Calculated properties

crystal	space group	system	functional	remark	result
Pt$_4$Pd$_4$Hf	I4/mmm, no. 139	-	r²SCAN	-	DOS at the Fermi level (SOC included) 1.13 per eV per atom
CaZnSiO4	Cmcm	-	r²SCAN	-	VB1–VB2 splitting 0.21 eV
Al$_2$Au$_2$Sm	P4/nmm, no. 129	-	r²SCAN	-	Sm 5d orbital occupancy per atom 2.2; barycentre of the filled part of the Sm 5d band referenced to the Fermi energy -2.23 eV; Au 5d orbital occupancy per atom 9.6; barycentre of the filled part of the Au 5d band referenced to the Fermi energy -5.54 eV; Al 3p orbital occupancy per atom 2.4; barycentre of the filled part of the Al 3p band referenced to the Fermi energy -3.23 eV
GaPt$_2$Ba$_2$	C2/c, no. 15	-	r²SCAN	-	C$_{11}$ 84.3 GPa; C$_{12}$ 45.1 GPa; C$_{13}$ 50.0 GPa; C$_{22}$ 89.8 GPa; C$_{23}$ 46.9 GPa; C$_{33}$ 95.4 GPa
C$_{14}$H$_8$CuN$_8$	Cc, no. 9	-	r²SCAN+rVV10 shifted to the HSE06 gap	-	real part of the refractive index for E ∥ c at 589 nm 1.54; refractive index at 589 nm normal to the bc plane 1.93; real part of the refractive index for E ∥ b at 589 nm 1.98
K2Ni(H2P2O7)2·2H2O	P-1	-	r²SCAN+U	-	Ni NQCC (absolute value) 3.70 MHz; position of the highest-frequency peak in the nickel NQR spectrum 2.00 MHz
CuAg$_2$P$_4$O$_{12}$	C2/c, no. 15	-	r²SCAN	-	300 K effective density of valence-band states N$_V$ 7.7e+20 cm^-3; splitting between the top valence band and the next same-spin band 0.00 eV; magnitude of the VBM offset between spin channels 0.01 eV
AsTe$_2$	C2/m, no. 12	-	r²SCAN+rVV10	-	density of states at the Fermi level 0.37 per eV per atom
Tl$_3$Sr$_5$	I4/mcm, no. 140	-	r²SCAN	-	net magnetization 0.0 μB/atom
SnHg$_3$H$_4$	P$\bar{1}$, no. 2	-	r²SCAN	-	(ρλ)_max (worst transport axis) 28.8 ×10⁻¹⁶ Ω m²
wurtzite-stannite HgCu$_2$SiSe$_4$	-	-	r²SCAN	-	C$_{44}$ 21.1 GPa; C$_{55}$ 22.7 GPa; C$_{66}$ 24.2 GPa
PtRuGd$_2$	P4/mmm, no. 123	Mössbauer hyperfine parameters of 99Ru	r²SCAN	-	δ$_{IS}$ (Ru, rel. to Ru metal) -0.15 mm/s; quadrupole coupling eQV_zz at the Ru site 0.24 mm/s; electric field gradient V$_{zz}$ at Ru 3.15 ×10²¹ V/m²; EFG asymmetry (Ru) 0.00
Eu$_4$AsS$_3$	I4/mmm, no. 139	-	HSE	-	calculated band gap in one spin channel 1.63 eV
GaPt$_2$Si	P2$_1$/m, no. 11	-	r²SCAN	metallic, and in good metals electrons carry most of the heat	ratio of bulk modulus to shear modulus 2.57; longitudinal acoustic velocity 4.45 km s⁻¹; shear sound velocity 2.25 km s⁻¹; average speed of sound 2.52 km s⁻¹; characteristic Debye temperature Θ 302 K; minimum lattice thermal conductivity κ$_{min}$ 0.80 W m-1 K-1
HfIrGa5	P4/mmm	-	r²SCAN	-	DOS at the Fermi level (SOC included) 0.33 per eV per atom
HfCuAuIn	F-43m	-	r²SCAN	-	bulk modulus B 141 GPa
Tm5Ir3	P63/mcm	-	r²SCAN	-	400–700 nm absorption cross section per volume of a sphere in water in the small-particle limit 14 μm²/μm³; 700–1350 nm absorption cross section per volume of a sphere in water in the small-particle limit 4.1 μm²/μm³
Pt$_9$PdFe$_2$	P4/mmm, no. 123	-	r²SCAN	-	Fe 3d orbital occupancy per atom 6.4; barycentre of the filled part of the Fe 3d band referenced to the Fermi energy -4.12 eV; Pd 4d orbital occupancy per atom 9.2; barycentre of the filled part of the Pd 4d band referenced to the Fermi energy -2.76 eV; Pt 5d orbital occupancy per atom 9.0; barycentre of the filled part of the Pt 5d band referenced to the Fermi energy -3.57 eV
Ac$_2$SeS$_2$	P$\bar{3}$m1, no. 164	-	r²SCAN+rVV10 shifted to the HSE06 gap	-	direct-transition absorption onset at α = 1 × 10⁴ cm⁻¹ 3.66 eV; calculated onset energy in excess of the band gap E$_g$ 0.42 eV; direct-transition absorption onset at α = 10 × 10⁴ cm⁻¹ 4.02 eV; α$_{direct}$ at λ = 589 nm 0.00 per μm; ideal solar cell efficiency for a 0.5 μm thick absorber with direct absorption only 0.6 %
TaTi$_5$N$_6$	C2/m, no. 12	-	r²SCAN	-	bulk modulus B 303 GPa
Mn$_4$NbMg	F$\bar{4}$3m, no. 216	-	r²SCAN	-	average Bader charge of Mg 1.56 e; average Bader charge of Nb 0.43 e; average Bader charge of Mn -0.50 e
AlGa$_2$RuSc$_3$Ge$_2$	Amm2, no. 38	-	r²SCAN	-	perceptual lightness L* 75; redness (a*) 2; CIE 1976 b* coordinate -5; metric chroma C*$_{ab}$ 6
SnPuCsSe$_3$	P2$_1$/m, no. 11	-	r²SCAN+rVV10	-	magnetic moment at the Pu site 4.80 Bohr magnetons
ordered MoTe$_{1.5}$S$_{0.5}$	P3m1, no. 156	-	r²SCAN + SOC	-	spin-orbit-induced spin splitting in the valence band 0.00 meV; spin-splitting parameter α of the valence band 0.12 eV Å; conduction band spin-splitting energy 27 meV
AlVGe	Fdd2, no. 43	-	r²SCAN	-	average Bader charge of V 0.53 e; average Bader charge of Al 0.87 e; average Bader charge of Ge -1.40 e
Al$_3$Zr$_4$Y$_2$N$_3$	C2/c, no. 15	-	r²SCAN	-	mean Bader atomic volume of yttrium 15.9 Å^3; mean Bader atomic volume of zirconium 14.9 Å^3; mean Bader atomic volume of aluminum 25.7 Å^3; mean Bader atomic volume of nitrogen 13.2 Å^3
PaCa$_2$F$_{11}$	Ibam, no. 72	-	r²SCAN	-	mean Bader atomic volume of calcium 12.1 Å^3; mean Bader atomic volume of protactinium 14.3 Å^3; mean Bader atomic volume of fluorine 15.9 Å^3
PtNi	R$\bar{3}$m, no. 166	-	r²SCAN	-	reflectivity at 450 nm 67 %; reflectivity at 550 nm 71 %; reflectivity at 633 nm 72 %; reflectivity at 650 nm 73 %
Cu4As	I4/m	-	r²SCAN	-	3d-projected local density of states at the Fermi level per eV per copper atom 0.10; 4s-projected local density of states at the Fermi level per eV per arsenic atom 0.073; 4p-projected local density of states at the Fermi level per eV per arsenic atom 0.45
AlRuCrV	F$\bar{4}$3m, no. 216	-	HSE	-	calculated VBM–CBM gap 0.0 eV
GaSc$_4$GeN$_2$	P$\bar{6}$m2, no. 187	-	r²SCAN	-	reflectivity at 450 nm 47 %; reflectivity at 550 nm 51 %; reflectivity at 633 nm 53 %; reflectivity at 650 nm 53 %
cadmium phosphite (CdHPO$_3$)	R$\bar{3}$, no. 148	-	r²SCAN	-	effective mass of electrons 0.52 m_0